DFT results

Task: estimate the rev-vdW-DF2 result for atomic B on the Mo/Si-terminated tetragonal MoSi2(110) surface (1.9 B atoms/nm², most stable site).
Answer: vibrational frequency of B in the fixed host (lowest of three modes) 233 cm⁻¹, vibrational frequency of B in the fixed host (middle of three modes) 546 cm⁻¹ and vibrational frequency of B in the fixed host (highest of three modes) 809 cm⁻¹

Q: What does transition-state theory with Eckart tunneling on PBE0-D3(BJ)//ωB97X-D3(BJ) give for the gas-phase reaction Ir(Me-amd)(CO)2 + CH3 → Ir(CH3NC(CH2)NCH3)(CO)2 + CH4 (Me-amd: N,N'-dimethylacetamidinate) (remark: not checked against measurements)?
A: The log10 of the rate constant in cm³ molecule⁻¹ s⁻¹ (100 °C, high-pressure limit) is -16.4, the log10 of the rate constant in cm³ molecule⁻¹ s⁻¹ (200 °C, high-pressure limit) is -15.9, the log10 of the rate constant in cm³ molecule⁻¹ s⁻¹ (300 °C, high-pressure limit) is -15.5 and the log10 of the rate constant in cm³ molecule⁻¹ s⁻¹ (400 °C, high-pressure limit) is -15.1.

Task: estimate the HSE06 (partly with r2SCAN force constants) + T-matrix and Boltzmann transport result for a Cr_Al center in wurtzite AlN (neutral, 3 unpaired electrons, 1e20 defects/cm³) (remark: the same calculation in r2SCAN missed its lab check; leaves out scattering by the defect's spin or reorientation; from a small supercell, whose images affect the defect strongly; the force constants are rough).
Answer: lattice thermal conductivity at 300 K (perpendicular to c) 137 W/(m K) and lattice thermal conductivity at 300 K (along c) 147 W/(m K)

Task: estimate the RPBE//r2SCAN+rVV10 result for the reaction PH2C(CH3)3(g) → PHC(CH3)3* + H* (dissociative adsorption) at facing atoms of two dimer rows (bare Si and bare Si) on clean Si(001) 2×1 (2.36 nm² cell) (remark: r2SCAN+rVV10 missed its lab check on barriers; a state with two lone dangling bonds may have a lower, spin-polarized form).
Answer: activation barrier (from the adsorbed state) 0.55 eV, transition-state energy (relative to the separated reactants) -0.28 eV and reverse barrier 0.80 eV

Q: What does harmonic transition-state theory on optB88-vdW//rev-vdW-DF2 give for the reaction Co(acac)3* → Co(CH3C(O)CHC(CH2)O)(acac)2* + H* on Si-terminated CoSi2(111) precovered with 6.1 H per nm² (1.49 nm² cell, acac: acetylacetonate) (remark: the same calculation in rev-vdW-DF2 missed its lab check on clean surfaces' barriers; may be too fast, as any rise to the separated fragments isn't counted)?
A: The log10 of the forward rate constant in s⁻¹ (200 °C) is 7.4, the log10 of the forward rate constant in s⁻¹ (300 °C) is 8.8 and the log10 of the forward rate constant in s⁻¹ (400 °C) is 9.7.

Q: What does RPBE on r2SCAN geometries give for interstitial Bi in amorphous Ta2N (relaxed from the largest voids, mean over sites) (remark: the same calculation in r2SCAN missed its lab check; a learned potential made the glass; single hops understate the barrier to diffusion)?
A: The barrier of the easiest single hop is 2.54 eV.

Task: estimate the harmonic transition-state theory on rev-vdW-DF2 result for the reaction Sc(Me-amd)Cp2* → ScCp2* + Me-amd* on Sc/Si-terminated ScSi(010) (axes c < a < b) (Me-amd: N,N'-dimethylacetamidinate) (remark: this method missed its lab check on barriers; an adsorbate's ring lies on the surface, and has nearly left its metal).
Answer: log10 of the forward rate constant in s⁻¹ (200 °C) 4.5, log10 of the forward rate constant in s⁻¹ (300 °C) 6.2 and log10 of the forward rate constant in s⁻¹ (400 °C) 7.3

Task: estimate the PBE0-D3(BJ)/SMD//B3LYP-D4 result for the aqueous-phase F⁻ attack that cleaves the Si–N bond of the SiN_x model cluster SiF3-N(SiH3)2 (no further explicit waters, etchant at 1 mol/L, associative path) (remark: this method missed its lab check; no saddle was found, so a constrained structure stands in for it; in ωB97M-V/SMD it lies below a neighboring minimum, so is no barrier from that side; with so few waters the separated reactants lie too high, so the etchant seems too reactive).
Answer: Gibbs energy of the second transition state relative to the separated reactants (Si-N breaks, 25 °C) 49.0 kJ/mol

Q: What does PBEsol ΔSCF on r2SCAN+rVV10 geometries give for a surface Ga atom (bonded to 3 N, and to Cl of the adsorbate; level with the adsorbate-free surface's top heavy atom) beside intact adsorbed AlMe2Cl on clean (10-10)-oriented GaN surface (coverage 1.01 per nm²) (remark: its lab check passed, but had no case like this; at best metastable, as a reacted form is lower)?
A: The core-level Ga 2p3/2 binding-energy shift (relative to the substrate's own line) is 0.77 eV.

Q: What does DD-r2SCAN give for the V_O–F_O complex in low quartz (O2Si) (net spin 0 μB at charge +1 and 1 μB at charge 0) (remark: one vibration describes it poorly; other motions may carry the capture; such barriers missed their lab check, and real ones can be far lower)?
A: The Marcus capture barrier (electron capture at charge +1) is 0.22 eV.

Task: estimate the r2SCAN-D4//ωB97X-D3(BJ) result for the homogeneous gas reaction in which CuI and SiH(CH3)3 swap ligands to yield CuH and SiI(CH3)3 (remark: not checked against measurements).
Answer: reaction enthalpy at 298 K 54.2 kJ/mol

Q: What does RPBE give for NNb in Fm-3m, No. 225 (under a constant hydrostatic tension of 2 GPa, in tension along [100], other stresses relaxed, stress and strain counted from the hydrostatic state) (remark: in r2SCAN the structure is unstable, or nearly so, even before it's strained)?
A: The true tensile stress (at 1% tensile strain) is 5.20 GPa, the true tensile stress (at 2.5% tensile strain) is 11.4 GPa, the true tensile stress (at 5% tensile strain) is 18.3 GPa, the true tensile stress (at 7.5% tensile strain) is 21.9 GPa, the true tensile stress (at 10% tensile strain) is 23.7 GPa and the true tensile stress (at 12.5% tensile strain) is 23.9 GPa.

Task: estimate the ωB97X-D3(BJ) result for the homogeneous gas reaction in which HfI4 and Zn(C2H5)2 swap ligands to yield Hf(C2H5)I3 and Zn(C2H5)I.
Answer: reaction entropy at 298 K and 1 bar 18.3 J/(mol K) and zero-point contribution to the reaction enthalpy -1.6 kJ/mol

Task: estimate the DFT-r2SCAN result for Mg on Ga's site near the interface of amorphous Al2O3 on β-Ga2O3(-201) (2.2 Å into the β-Ga2O3 from interface 1) (remark: one site in one model; shallow levels aren't counted).
Answer: stable charge across the gap of β-Ga2O3 -1 e

Task: estimate the harmonic transition-state theory on rev-vdW-DF2 result for the reaction MoO2Br2* → MoO2Br* + Br* on Si-terminated Mo3Si(110) precovered with 17.7 Mo per nm² (1.35 nm² cell) (remark: this method missed its lab check on clean surfaces' barriers; it may split as it lands; may be too fast, as any rise to the separated fragments isn't counted).
Answer: log10 of the forward rate constant in s⁻¹ (200 °C) 11.8, log10 of the forward rate constant in s⁻¹ (300 °C) 11.9 and log10 of the forward rate constant in s⁻¹ (400 °C) 12.0

Task: estimate the DFT-PBEsol result for Si at the Ir/TaN coincidence phase boundary, (111) plane of Ir against the N-terminated (0001) plane of WC-type TaN (one solute atom per 1.02 nm², matched at 16:13 surface cells, rotated by 13.9°, TaN strained by 2.7% and 2.7%) (remark: not checked against measurements; an idealized interface, with no sites tried inside the TaN).
Answer: segregation energy from a substitutional site in bulk Ir (negative if bound) (most stable site) -1.41 eV